Computed values

[DFT (r2SCAN)] Sr3AgAl3Ge2 in #189: bulk modulus = 53 GPa
[DFT (r2SCAN)] AgCu2GeF8 in #2: bulk modulus = 41 GPa
[DFT (r2SCAN)] L12 LiAl3: bulk modulus = 70 GPa
[DFT (r2SCAN)] TaMn4Zn in #216: bulk modulus = 124 GPa
[r2SCAN+rVV10] CaY2Sb2 in #127: bulk modulus = 61 GPa
[DFT (r2SCAN)] CdSeO3 in #62: bulk modulus = 84 GPa
[r2SCAN+U] triplite-type Co2(PO4)F in #15: bulk modulus = 132 GPa
[DFT (r2SCAN)] Sr2Cu2O5 in Ima2: bulk modulus = 107 GPa
[DFT (r2SCAN)] Hf4Ir3Zn in #139: bulk modulus = 163 GPa
[DFT (r2SCAN)] LaAgZnAs2 in #156: bulk modulus = 74 GPa
[DFT (r2SCAN)] walstromite (BaCa2Si3O9): bulk modulus = 86 GPa
[DFT (r2SCAN)] Zn4MnS5 in #156: bulk modulus = 74 GPa
[r2SCAN+U] BaInMoF6 in #147: bulk modulus = 30 GPa
[DFT (r2SCAN)] Zr2RhGe in #26: bulk modulus = 146 GPa
[DFT (r2SCAN)] Ir3Sn7 in #229: bulk modulus = 129 GPa
[DFT (r2SCAN)] Ni6IrPd in #123: bulk modulus = 222 GPa